Simulation summary

| Crystal | Symmetry | System | Theory | Result |
|---|---|---|---|---|
| BaSeSO6 | R3 | +1.6% biaxial strain in (0001), no Poisson relaxation | HSE06+BSE | binding energy of the lowest zero-momentum exciton 2.881 eV; lowest bright exciton energy 3.556 eV; index of refraction n at a wavelength of 589 nm accounting for electron-hole attraction 1.649 |
| RbCdInCl6 | P312 | - | HSE06+BSE | binding energy of the lowest zero-momentum exciton 1.352 eV; lowest bright exciton energy 4.029 eV; index of refraction n at a wavelength of 589 nm accounting for electron-hole attraction 1.840 |
| RbLi2F3 | Immm | lattice fixed to that of KLi2F3 | HSE06+BSE | binding energy of the lowest zero-momentum exciton 1.528 eV; lowest bright exciton energy 8.368 eV; index of refraction n at a wavelength of 589 nm accounting for electron-hole attraction 1.528 |
| ScCl3 (scandium chloride) | R-3 | - | G0W0+BSE | binding energy of the lowest zero-momentum exciton 1.370 eV; lowest bright exciton energy 6.000 eV; index of refraction n at a wavelength of 589 nm accounting for electron-hole attraction 1.857 |
| TiSiO4 (titanium orthosilicate) | Pmc2_1 | - | G0W0+BSE | binding energy of the lowest zero-momentum exciton 0.871 eV; index of refraction n at a wavelength of 589 nm accounting for electron-hole attraction 1.832 |
| antifluorite potassium oxide | - | - | HSE06+BSE | binding energy of the lowest zero-momentum exciton 0.787 eV; lowest bright exciton energy 2.860 eV; index of refraction n at a wavelength of 589 nm accounting for electron-hole attraction 2.085 |
| HgHfF6 | Fm-3m | - | HSE06+BSE | binding energy of the lowest zero-momentum exciton 2.900 eV; lowest bright exciton energy 5.064 eV; index of refraction n at a wavelength of 589 nm accounting for electron-hole attraction 1.583 |
| RbScZnBr3Cl3 | P1 | - | HSE06+BSE | binding energy of the lowest zero-momentum exciton 1.254 eV; lowest bright exciton energy 3.264 eV; index of refraction n at a wavelength of 589 nm accounting for electron-hole attraction 1.974 |